DFT results

r²SCAN+rVV10 gives glassy (Ga2O3)0.739(ZrO2)0.261 (remark: a learned potential made the glass) a density of 5.175 g/cm³, a Young's modulus of 111 GPa, a mean coordination of the cations of 4.81, a mean bond length of 1.937 Å and a formation energy of -2.27 eV/atom.
r²SCAN+rVV10 gives amorphous Hf0.77Al0.23O1.75N0.09 (remark: a learned potential made the glass) a density of 8.510 g/cm³, a Young's modulus of 163 GPa, a mean coordination of the cations of 5.96, a mean bond length of 2.062 Å and a formation energy of -3.51 eV/atom.
r2SCAN meta-GGA gives glassy Ge22As29Sb10Te39 (remark: a learned potential made the glass) a static dielectric constant of 25.3.
r²SCAN+rVV10 gives glassy (ZrO2)0.726(Ta2O5)0.274 (remark: a learned potential made the glass) a density of 6.678 g/cm³, a Young's modulus of 117 GPa, a mean coordination of the cations of 6.25, a mean bond length of 2.071 Å and a formation energy of -3.36 eV/atom.
r²SCAN+rVV10 gives glassy (PbO)0.343(SiO2)0.232(La2O3)0.105(TeO2)0.32 (remark: a learned potential made the glass) a density of 5.985 g/cm³, a Young's modulus of 41.9 GPa, a mean coordination of the cations of 4.97, a mean bond length of 2.244 Å and a formation energy of -2.14 eV/atom.
r²SCAN+rVV10 gives glassy (Al2O3)0.83(Nb2O5)0.17 (remark: a learned potential made the glass) a density of 3.626 g/cm³, a Young's modulus of 148 GPa, a mean coordination of the cations of 4.87, a mean bond length of 1.852 Å and a formation energy of -3.14 eV/atom.
HSE06 hybrid DFT predicts that glassy Ge5As12Se56.4S26.6 (remark: a learned potential made the glass) has a theoretical gap without tail states of 2.38 eV.
r²SCAN+rVV10 predicts that amorphous Si84Al16 oxynitride with 19% N (remark: a learned potential made the glass) has a density of 2.477 g/cm³, a Young's modulus of 97.3 GPa, a mean coordination of the cations of 4.01, a mean bond length of 1.677 Å and a formation energy of -2.54 eV/atom.
r²SCAN with HSE06's shift predicts that glassy Si0.71Ca0.29O0.437N0.849 (remark: a learned potential made the glass) has a theoretical Tauc gap of 4.80 eV and a refractive index at 633 nm of 1.894.
r2SCAN meta-GGA gives amorphous Si55La40B5 oxide (remark: a learned potential made the glass) a static dielectric constant of 11.3.
r²SCAN with HSE06's shift gives glassy Hf0.54Y0.46O1.354N0.277 (remark: a learned potential made the glass) a theoretical Tauc gap of 3.98 eV and a refractive index at 633 nm of 2.162.
r2SCAN meta-GGA predicts that amorphous Si37Ge11Se39Te13 (remark: a learned potential made the glass) has a static dielectric constant of 9.99.